Calculated properties

| compound | system | functional | remark | result |
|---|---|---|---|---|
| formation of trigonal bipyramidal [ZrCl(OH)3(H2O)] (singlet) from distorted octahedral [ZrCl(OH)3(H2O)2] (singlet) in water | balanced by liquid water | PBE0-D3(BJ)/SMD//B3LYP-D4 with no outer waters | not checked against measurements | ΔG⦵ at 25 °C 20.9 kJ/mol |
| amorphous In-Ga-Zn oxide (In:Ga:Zn = 1:2:1) | O atom (bonded to 2 Ga and 1 Zn; 3.95 Å from the defect) at interstitial H (charge -1; as a hydroxyl; nearest metals Ga at 2.4 Å, Zn at 2.5 Å, Zn at 2.5 Å, In at 2.6 Å and Ga at 2.8 Å) | r2SCAN | such values missed their lab check; a learned potential made the glass; metals trap two of the electrons, and in HSE06 such forms are almost never as stable as charge +1 | ¹⁷O quadrupolar coupling constant C_Q 5.44 MHz; ηQ 0.46 |
| MoOCl4 adsorbed on amorphous SiO2 with 4.1 OH per nm² | coverage 0.69 per nm², intact | RPA+rSE@PBEsol//r²SCAN+rVV10 | not checked against measurements; one small patch, and a learned potential made the glass; the surface is metastable, as it has a lower form | Ead (negative values indicate attraction to the surface) -0.98 eV |
| an isolated pair of neutral Nb and Hg atoms | lowest electronic state found, head-on collision, by centre-of-mass energy | scalar-relativistic r²SCAN | not checked against measurements | distance of closest approach at 1 eV 2.252 Å; distance of closest approach at 3 eV 2.067 Å; distance of closest approach at 10 eV 1.801 Å; distance of closest approach at 30 eV 1.528 Å; distance of closest approach at 100 eV 1.228 Å; distance of closest approach at 300 eV 0.978 Å |
| gas-phase reaction Al(Me-amd)Cl2 → Al(Me-amd)Cl + Cl | Me-amd: N,N'-dimethylacetamidinate | a collision-limit estimate on ωB97M(2)//PBE0-D3(BJ) with Lindemann falloff | not checked against measurements | log k upper limit (base 10, k in s⁻¹) at 300 °C and 100 Pa N2 -30.0 |
| gaseous HfCp(OH)2⁺ | cation of: (cyclopentadienyl)dihydroxohafnium | ωB97M-V//ωB97X-D3(BJ) | - | spin multiplicity of the ground state 1 |
| F interstitial in amorphous In-Zn-O (In:Zn = 1:5) | charge -1, as a fluoride ion, with F bonded to Zn at 2.03 Å, Zn at 2.13 Å, Zn at 2.46 Å, Zn at 2.47 Å, In at 2.63 Å | r2SCAN | a learned potential made the glass | highest harmonic vibrational frequency of the defect atoms (host fixed) 397 cm-1; Bader charge q_Bader of that F -0.81 e |
| tailed-C7 adsorbed on Ru(0001) | tailed-C7: a ring of six bare carbon atoms with a seventh on it | RPBE//rev-vdW-DF2 | the same calculation in rev-vdW-DF2 missed its lab check | formation energy ΔEf with respect to gaseous CH4 and H2 14.23 eV |